DFT results

Q: What does r2SCAN+U give for tetragonal RhNiLiF<sub>6</sub> (P4<sub>2</sub>nm)?
A: The volumetric mass density is 4.75 g cm⁻³ and the energy relative to competing phases is -13 meV/atom.

Task: estimate the r²SCAN result for Ru8Ir (I4/mmm).
Answer: volumetric mass density 12.97 g cm⁻³, energy relative to competing phases 468 meV/atom, cohesive energy per atom 5.95 eV per atom and D(E<sub>F</sub>) 0.94 per eV per atom

Task: estimate the r²SCAN result for Al2Ge2O7 (C2/c).
Answer: volumetric mass density 4.10 g cm⁻³, energy relative to competing phases 28 meV/atom and cohesive energy per atom 5.64 eV per atom

Task: estimate the r²SCAN result for rhombohedral Nb<sub>3</sub>C<sub>2</sub> (R-3m).
Answer: volumetric mass density 7.75 g cm⁻³, energy relative to competing phases 16 meV/atom, cohesive energy per atom 7.54 eV per atom and D(E<sub>F</sub>) 0.34 per eV per atom

Q: What does r²SCAN give for CaO (Pm-3m)?
A: The volumetric mass density is 3.81 g cm⁻³, the energy relative to competing phases is 477 meV/atom and the cohesive energy per atom is 5.20 eV per atom.
As measured, CaO (Fm-3m) has a cohesive energy of 257 kcal/mol. As measured, CaO (lime, periclase group, Fm-3m) has a density of 3.345 g/cm³.

Task: estimate the r²SCAN result for orthorhombic TiAs<sub>2</sub> (Pnnm).
Answer: volumetric mass density 6.36 g cm⁻³, energy relative to competing phases 11 meV/atom, cohesive energy per atom 4.17 eV per atom and D(E<sub>F</sub>) 0.18 per eV per atom

Task: estimate the r2SCAN+rVV10 result for AgIn5Te4S4 (P-42m).
Answer: volumetric mass density 5.21 g cm⁻³, energy relative to competing phases 55 meV/atom and cohesive energy per atom 3.26 eV per atom

Q: What does r2SCAN+rVV10 give for Mg2HgZnS4 (I-42m)?
A: The volumetric mass density is 4.12 g cm⁻³, the energy relative to competing phases is 46 meV/atom and the cohesive energy per atom is 3.40 eV per atom.

Task: estimate the r²SCAN result for Cu3InTe4 (P-4m2).
Answer: volumetric mass density 6.16 g cm⁻³, energy relative to competing phases 35 meV/atom, cohesive energy per atom 3.09 eV per atom and D(E<sub>F</sub>) 0.46 per eV per atom

Task: estimate the r²SCAN result for orthorhombic Au<sub>3</sub>Sr<sub>2</sub>Sb (Imm2).
Answer: volumetric mass density 9.15 g cm⁻³, energy relative to competing phases 39 meV/atom, cohesive energy per atom 3.58 eV per atom and D(E<sub>F</sub>) 0.21 per eV per atom

Q: What does r²SCAN give for GaTi<sub>2</sub>C MAX phase?
A: The volumetric mass density is 5.41 g cm⁻³, the energy relative to competing phases is -18 meV/atom, the cohesive energy per atom is 5.81 eV per atom and the D(E<sub>F</sub>) is 0.31 per eV per atom.

Q: What does r²SCAN give for rhombohedral PuB<sub>2</sub>C (R-3m)?
A: The volumetric mass density is 10.04 g cm⁻³, the energy relative to competing phases is -16 meV/atom, the cohesive energy per atom is 6.32 eV per atom and the D(E<sub>F</sub>) is 0.63 per eV per atom.

Task: estimate the r²SCAN result for breyite (CaSiO3) (P-1).
Answer: volumetric mass density 3.08 g cm⁻³, energy relative to competing phases 14 meV/atom and cohesive energy per atom 6.32 eV per atom
In experiments on CaSiO3 (P-1), the density is 2.92 g/cm³ (β (wollastonite)).

Task: estimate the r²SCAN result for orthorhombic GaEr<sub>4</sub>S<sub>2</sub> (Cmcm).
Answer: volumetric mass density 8.30 g cm⁻³, energy relative to competing phases 7 meV/atom and D(E<sub>F</sub>) 0.54 per eV per atom

Q: What does r2SCAN+rVV10 give for tetragonal Sn<sub>5</sub>SbTe<sub>4</sub> (I4/mmm)?
A: The volumetric mass density is 6.59 g cm⁻³, the energy relative to competing phases is 17 meV/atom, the cohesive energy per atom is 3.23 eV per atom and the D(E<sub>F</sub>) is 0.24 per eV per atom.

Task: estimate the r²SCAN result for orthorhombic NiMnP (Pnma).
Answer: volumetric mass density 6.71 g cm⁻³, energy relative to competing phases -60 meV/atom, cohesive energy per atom 4.39 eV per atom and D(E<sub>F</sub>) 0.42 per eV per atom

Q: What does vdW-DF3-opt2 give for hexagonal NbTeSe (P6<sub>3</sub>mc)?
A: The volumetric mass density is 6.99 g cm⁻³, the energy relative to competing phases is 26 meV/atom and the D(E<sub>F</sub>) is 1.04 per eV per atom.

Q: What does r²SCAN give for orthorhombic NbTl<sub>2</sub>RbO<sub>4</sub> (Imm2)?
A: The volumetric mass density is 5.91 g cm⁻³ and the cohesive energy per atom is 4.75 eV per atom.

Task: estimate the r2SCAN+rVV10 result for tetragonal ZnMgS<sub>2</sub> (P-4m2).
Answer: volumetric mass density 3.06 g cm⁻³, energy relative to competing phases 46 meV/atom and cohesive energy per atom 3.70 eV per atom

Task: estimate the r2SCAN+rVV10 result for cubic Si<sub>3</sub>As<sub>4</sub> (P-43m).
Answer: volumetric mass density 4.26 g cm⁻³, energy relative to competing phases 52 meV/atom and cohesive energy per atom 3.87 eV per atom

Task: estimate the r²SCAN result for orthorhombic Ga<sub>6</sub>Fe<sub>6</sub>Mn (Immm).
Answer: volumetric mass density 7.53 g cm⁻³, energy relative to competing phases -11 meV/atom, cohesive energy per atom 3.86 eV per atom and D(E<sub>F</sub>) 0.33 per eV per atom

Task: estimate the r2SCAN+D4 result for monoclinic HfS<sub>2</sub>Cl<sub>2</sub> (C2/m).
Answer: volumetric mass density 4.45 g cm⁻³ and energy relative to competing phases 16 meV/atom

Task: estimate the r²SCAN result for tetragonal Co<sub>2</sub>SrB<sub>2</sub> (I4/mmm).
Answer: volumetric mass density 5.53 g cm⁻³, energy relative to competing phases -29 meV/atom, cohesive energy per atom 5.01 eV per atom and D(E<sub>F</sub>) 0.22 per eV per atom

Task: estimate the r²SCAN result for MnCoGa (P4/mmm).
Answer: volumetric mass density 8.02 g cm⁻³, energy relative to competing phases 40 meV/atom, cohesive energy per atom 3.81 eV per atom and D(E<sub>F</sub>) 0.42 per eV per atom